Ge4S3Se (P-1, no. 2), silver interstitial, an ordered alloy by r2SCAN+rVV10 => nearest-neighbour Ag–Ge distance, charge state +1 2.46 angstrom, nearest-neighbour Ag–Ge distance, charge state -1 2.45 angstrom